Simulation summary

hexagonal TaSi₂ (tantalum disilicide) (P6₂22), Au_Ta defect, rich limits from the elemental reference phases or the onset of spontaneous vacancy formation, neglecting secondary compound phases by RPBE on r²SCAN geometries (remark: not checked against measurements) => dissolution energy of Au from bulk Au (Ta-rich) 3.62 eV, dissolution energy of Au from bulk Au (Si-rich) 2.29 eV
H₂O/a-Al₂O₃ with 7.2 surface OH groups per nm², molecular adsorption, coverage 0.90 nm⁻² by r²SCAN+rVV10 (remark: not checked against measurements; one small patch, and a learned potential made the glass; the surface is metastable, as it has a lower form) => Ead (negative values indicate attraction to the surface) -0.96 eV
glassy InGaZnO₄, O atom (bonded to 1 In, 1 Ga and 1 Zn; to 1 In, 1 Ga and 2 Zn without the defect; 2.93 Å from the defect) at an O vacancy (charge +2; the missing O was bonded to 1 Ga and 2 Zn; nearest metals Zn at 2.3 Å, Zn at 3.0 Å, Ga at 3.4 Å, Zn at 3.5 Å and Ga at 3.6 Å) by HSE06 on r²SCAN geometries (remark: such values missed their lab check; a learned potential made the glass; includes a lasting rearrangement of the glass) => ¹⁷O quadrupole coupling C_Q (eQV_zz/h) 2.96 MHz
rutile germanium(IV) oxide, v_O defect, charge +1, spin 1/2, about C2v symmetry, nucleus: Ge with 6 O at 1.87 to 1.95 Å, 3.41 Å from the atom with the most spin by hybrid DFT (HSE06) (remark: this charge is never the stable one) => ⁷³Ge NQCC (eQV_zz/h) 18.1 MHz, η 0.68, site spin magnetisation (Voronoi-cell integration) 0.018 electrons, integrated s spin density inside the atomic PAW sphere 0.010 electrons, p-projected spin magnetization within the atom's PAW sphere 0.010 electrons, d-orbital spin population in the atom's PAW sphere 0.003 electrons
bare TiN(100) slab, reaction Mo(NMe2)4 → Mo(NMe2)3* + NMe2* (Mo(NMe2)4 = tetrakis(dimethylamido)molybdenum), 1.16 nm² slab cell, gas phase at 10 Pa by transition-state theory on r²SCAN+rVV10 (remark: this method missed its lab check on sticking probabilities; a higher saddle may lie on the way; a structure isn't fully relaxed; crowded by its periodic images; the path was followed in a higher electronic state; the product can fall back, so it assumes a further step that takes 1 s; with estimated vibrations) => log10 of the site-normalised net rate (s⁻¹) at 150 °C, parallel reactions not considered -2.2, log10 of the site-normalised net rate (s⁻¹) at 250 °C, parallel reactions not considered -2.1, log10 of the site-normalised net rate (s⁻¹) at 350 °C, parallel reactions not considered -1.9, log10 of the site-normalised net rate (s⁻¹) at 450 °C, parallel reactions not considered -1.8
isolated neutral N–Se atom pair, Φ = V/VC, with VC the bare-nucleus Coulomb repulsion, lowest electronic state found by scalar-relativistic r²SCAN (remark: not checked against measurements) => φ(r = 1.5 Å) -0.00139
silicon ad-atom on a single freestanding sheet of 2H-phase WSe₂ by hybrid DFT (HSE06) (remark: such sites, shapes and spins missed their lab check) => net spin magnetic moment (q = -1) 1 μB, separation between the Si atom and its closest neighbour, Se, for q = -1 2.29 Å, vertical height of Si above the outermost atomic layer of the monolayer, charge state -1 2.29 Å, net atomic charge of Si from Bader analysis, charge state -1 0.19 e
HCl on the wurtzite ZnO (101̄0) surface, bare, coverage 0.75 per nm², reacted: split into Cl (on Zn) and H (on O), 1 Cl-H bond opened by r²SCAN+rVV10 => adsorption energy contribution from nonlocal vdW correlation -0.14 eV
interstitial oxygen near the interface between amorphous HfO₂ and the underlying amorphous In₃GaZn₂O₈, 0.9 Å into the amorphous HfO2 from interface 1, bonded to 2 Hf + 1 O at charge +1, bonded to 1 Hf + 1 In + 1 Zn at charge -2 by hybrid DFT (HSE06) (remark: one site in one model; this method missed its lab check) => effective correlation energy U (negative for negative-U behavior), charge state 0 0.87 eV, effective correlation energy U (negative for negative-U behavior), charge state -1 -0.77 eV
o-Hf₀.₅Zr₀.₅O₂ (Pca2₁, polar), (011) growth plane, +2% biaxial strain, disorder represented by a single quasi-random Hf₁₆Zr₁₆O₆₄ supercell by DFT (r2SCAN) (remark: not checked against measurements) => unit-cell dimension a 5.372 Å, b 5.058 Å, c-axis length 5.099 Å
(Al, Ta)-codoped t-ZrO₂ (P42/nmc) with dopants on 6.25% and 6.25% of cation sites, respectively, -2% biaxial strain relative to the polar phase's (001) plane, lowest-energy orientation for this phase, one Zr₂₈Al₂Ta₂O₆₄ SQS cell by DFT (r2SCAN) (remark: not checked against measurements; the tetragonal cell is distorted, and is tetragonal only on average) => one third of the trace of the optical dielectric tensor 5.00
one N atom replacing one O atom in amorphous In-Ga-Zn oxide (In:Ga:Zn atomic ratio 2:1:1), where the host O had one 1.97 Å bond to Zn and three bonds to In of 2.16, 2.18 and 2.26 Å by HSE06 (relaxed in HSE06) (remark: a learned potential made the glass; not checked against measurements, and a related check on crystals missed; the RPA puts such levels lower in energy; one site in one model) => (1-/1+) thermodynamic transition level below the conduction band edge 1.01 eV
O_ad on Mo(111) by rev-vdW-DF2 => sum of net atomic Bader charges over the adsorbate -1.13 e, work function change upon adsorption at one adsorbate per 1.2 nm² -0.01 eV, highest unscaled harmonic adsorbate frequency ω_max 473 1/cm
bare Cu(111), Cl atom (in C3H7Cl2Si; bonded to Si) of reacted Si(nPr)Cl3 (split into C3H7Cl2Si (on Cu) and Cl (on Cu)), coverage 1.14 per nm² by r²SCAN ΔSCF on r²SCAN+rVV10 geometries (remark: not checked against measurements; other products may be lower) => core-level Cl 2p3/2 binding-energy shift (relative to Cl bonded to Si in gaseous Si(nPr)Cl3, after adding the adsorbate-free surface's work function) -2.35 eV, initial-state part of the Cl 2p3/2 shift (relative to Cl bonded to Si in gaseous Si(nPr)Cl3, after adding the adsorbate-free surface's work function) 0.21 eV, final-state (screening) part of the Cl 2p3/2 shift (relative to Cl bonded to Si in gaseous Si(nPr)Cl3, after adding the adsorbate-free surface's work function) -2.56 eV
gaseous InO2, name: indium dioxide by ωB97M-V//ωB97X-D3(BJ) => anion relaxation energy (E_relaxed − E_neutral geometry) -0.15 eV
Al(CH₃CH(CH₂)CH₃)2Cp/CoAl(110) (Al/Co termination) by rev-vdW-DF2 => C–H bond distance in the adsorbate 1.17 Å, length of the longest C-C bond within the adsorbed species 1.55 Å
aqueous cleavage of the Si-C bond of Si(OH)3-CH2NH2 (a cluster model of a low-k film, as made or after a plasma) by F⁻, 3 extra explicit H2O, [etchant] = 1 M, associative pathway by PBE0-D3(BJ)/SMD//B3LYP-D4 (remark: this method missed its lab check; the change with temperature is unreliable) => log10(k_Eyring/s⁻¹) per bond at 80 °C with 1 mol/L etchant -5.3
electron-impact cracking of SnH₂(AsH₃) gas to SnH(AsH₃)⁺ + H + 2e⁻ by PBE0-D3(BJ)//ωB97X-D3(BJ) (remark: not checked against measurements) => 0 K thermochemical limit for the reaction 9.03 eV
monoclinic HfO2 (P21/c), interstitial Au, net spin 0 μB at charge +1 and 1 μB at charge 0 by r²SCAN + one-dimensional multiphonon theory with HSE06 coupling (remark: one charge is never the lowest (negative U); from an extrapolated curve; near or past the s-wave limit, so it only shows fast capture; such values missed their lab check badly, and real capture can be far faster) => direct nonradiative multiphonon electron capture cross section at T = 300 K, initial charge state +1 3e-13 cm²
surface reaction SiClF₂* → SiF₂* + Cl* on the Si-terminated IrSi(011) surface (axes b < a < c) by harmonic transition-state theory on rev-vdW-DF2 (remark: this method missed its lab check on barriers) => log₁₀ of the forward rate constant kf (s⁻¹) at 200 °C 12.3, log₁₀ of the forward rate constant kf (s⁻¹) at 300 °C 12.4, log₁₀ of the forward rate constant kf (s⁻¹) at 400 °C 12.4, base-10 logarithm of the per-site reverse rate constant in s⁻¹ at 300 °C and unit coverages 7.5
amorphous oxide with a metal composition of In:Ga:Zn = 1:1:4, O atom (neighbours Zn at 1.90 Å (which has 4 O), Zn at 1.95 Å (4 O), Zn at 2.03 Å (4 O), Zn at 2.07 Å (4 O)), pristine, quenched model 2, 1 eV broadening, energies calibrated against the measured ZnO peak by LAK with a full core hole on r²SCAN geometries (remark: such values missed their lab check; a learned potential made the glass) => O K-edge XANES onset energy at σ = 0.25 Mb 531.97 eV, center of gravity of the O K-edge absorption from 528 to 548 eV 538.94 eV, position of the 1st of 4 absorption peaks at the O K edge 534.8 eV, position of the 2nd of 4 oxygen K-edge absorption peaks 536.8 eV, O K-edge XAS peak energy E_peak (3rd of 4) 540.7 eV, photon energy of the 4th of 4 absorption maxima at the oxygen K edge 545.1 eV
isolated neutral V–Bi atom pair, zero of energy at infinitely separated atoms, lowest electronic state obtained by scalar-relativistic PBE0 (remark: not checked against measurements) => two-body interaction energy at 0.3 Å separation 10603.5 eV, two-body interaction energy at 0.35 Å separation 7063.7 eV, two-body interaction energy at 0.4 Å separation 4831.7 eV, two-body interaction energy at 0.45 Å separation 3424.2 eV, two-body interaction energy at 0.5 Å separation 2497.3 eV, two-body interaction energy at 0.6 Å separation 1380.8 eV
gaseous CuCl(N2), name: chloro(dinitrogen)copper by binary-encounter-Bethe (BEB) theory on Hartree-Fock orbitals with an ωB97M-V threshold (remark: not checked against measurements; Hartree-Fock's electronic state may differ from DFT's) => total ionisation cross section σ_ion for 10 eV electrons 0.0266 Å², total ionisation cross section σ_ion for 12 eV electrons 0.600 Å², total ionisation cross section σ_ion for 15 eV electrons 1.54 Å², total ionisation cross section σ_ion for 20 eV electrons 3.07 Å², total ionisation cross section σ_ion for 30 eV electrons 5.54 Å², total ionisation cross section σ_ion for 50 eV electrons 7.92 Å²
trigonal Ta₂N (tantalum heminitride) (P3̄1m), O trapped at a vacancy of N, lowest-energy N site, O coordinated to 6 Ta by DFT (r2SCAN) (remark: not checked against measurements) => vacancy trapping energy of interstitial oxygen neglecting zero-point energy (positive when trapping is favorable) 1.87 eV, vacancy trapping energy of interstitial oxygen with zero-point correction (positive when trapping is favorable) 1.87 eV
amorphous Si3N4 with 4.3 NH2 and 4.3 NH per nm², reaction N-H* + Hf(NMe2)4 → N-Hf(NMe2)3* + HNMe2 (Hf(NMe2)4 = tetrakis(dimethylamido)hafnium) at a full inhibitor layer of trichloro(propyl)silane (bound by Si(nPr)Cl3 + H* → SiC3H7Cl2* + HCl; 2.6 per nm²), 1.16 nm² cell by ωB97M-V//r²SCAN+rVV10 (remark: not checked against measurements; its edge-sharing tetrahedra may be unusually reactive; one patch of a glass that a learned potential made; the separated products may be too high; the slab has a lower form) => reaction energy between isolated reactants and isolated products -0.18 eV
CF₃C(O)O* dissociation to CF₂C(O)O* + F* at the (0001) surface of ruthenium by harmonic transition-state theory on RPBE//rev-vdW-DF2 => log₁₀ of the forward rate constant kf (s⁻¹) at 200 °C -0.9, log₁₀ of the forward rate constant kf (s⁻¹) at 300 °C 1.5, log₁₀ of the forward rate constant kf (s⁻¹) at 400 °C 3.2, base-10 logarithm of the per-site reverse rate constant in s⁻¹ at 300 °C and unit coverages 2.9
dissociation of gaseous Si(SiCl₃)Cl into SiCl and SiCl₃ by r²SCAN-D4//ωB97X-D3(BJ) (remark: not checked against measurements) => bond dissociation energy at 0 K 2.34 eV
bare TiN(100) versus amorphous SiO₂ with 4.1 OH per nm², initial uptake of MoCl5 after the inhibitor hexafluoroacetylacetone (enol) (100 Pa; a full layer wherever it stays), precursor partial pressure 10 Pa by transition-state theory on r²SCAN+rVV10 (no better than guessing on published processes) (remark: this method missed its lab check on sticking probabilities; first steps on ideal surfaces, not a film's selectivity; one patch of a glass that a learned potential made; the limits are for a further step that takes 1 s or no time; the slab has a lower form; this approach missed its lab check on selectivity; uptake on SiO2 may be too low; uptake on TiN(100) may be too low) => lower-bound estimate of the decadic logarithm of the uptake-rate ratio of TiN(100) to SiO₂ at 250 °C -28.7, lower-bound estimate of the decadic logarithm of the uptake-rate ratio of TiN(100) to SiO₂ at 400 °C -22.7, lower-bound estimate of the decadic logarithm of the uptake-rate ratio of TiN(100) to SiO₂ at 550 °C -18.9, upper limit of log10 of the uptake rate on TiN(100) over that on SiO₂ at 250 °C -6.2, upper limit of log10 of the uptake rate on TiN(100) over that on SiO₂ at 400 °C -5.2, upper limit of log10 of the uptake rate on TiN(100) over that on SiO₂ at 550 °C -4.6
hexagonal C (carbon) (P6₃/mmc), graphitic phase, under uniaxial tensile stress along [21̄1̄0] by r²SCAN+rVV10 => true stress at 15% tensile strain 104.0 GPa, true stress at 17.5% tensile strain 111.0 GPa, true stress at 18.8% tensile strain 113.9 GPa, true stress at 19.4% tensile strain 115.3 GPa, true stress at 20% tensile strain 115.8 GPa, true stress at 22.5% tensile strain 118.8 GPa
H₂ adsorbed on silanol-terminated α-quartz SiO₂(0001), 9.7 geminal Si–OH nm⁻², molecular adsorption, coverage 0.70 nm⁻² by r²SCAN+rVV10 => adsorbate charge state from Bader charge analysis (net charge, electron gain negative) 0.00 e, shift in the local vacuum level above the surface upon adsorption -0.01 eV
cubic RuAl (ruthenium monoaluminide) (Pm3̄m), free-standing 2.32 nm thick (110) film, 11 ML thick by RPBE on rescaled r²SCAN geometries (remark: functionals differ widely on its moments) => highest atom-resolved magnetic moment 0.00 μB
Si-F bond cleavage in Si(SiH₃)₃-F (cluster model of halogen-etched Si) by aqueous OH⁻, 6 extra explicit H2O, [etchant] = 1 M, associative pathway by r²SCAN-D4/SMD//B3LYP-D4 (remark: this method missed its lab check; in ωB97M-V/SMD it lies below a neighboring minimum, so is no barrier from that side) => activation free energy ΔG‡ from the isolated reactants to TS1 at 25 °C (H transfer with formation of the Si-O bond) 11.6 kJ/mol